First-principles data

RbAgF2(10-10) in R-3m, No. 166, 5.9 Å film | PBEsol | surface energy 0.18 J/m2
CaIrSn(100) in P4/nmm, No. 129, 4.4 Å film | LDA | calculated band gap 0.00 eV